Calculated properties

Calculations on SrInAlS4 (Cmcm) with r²SCAN + spin-orbit coupling yield a valence-band spin splitting Δv of 0.00 meV, a linear-in-k valence-band spin-splitting parameter of 0.00 eV Å, a magnitude of the conduction-band spin splitting of 0.00 meV and a coefficient α of the linear-in-k spin splitting in the conduction band of 0.00 eV Å.
With r²SCAN, we obtain for monoclinic yttrium aluminum germanide (Y8Al3Ge9) (C2/m) a 4p orbital population per Ge atom (occupied states) of 2.9 and an occupied Ge 4p band centre relative to EF of -2.77 eV.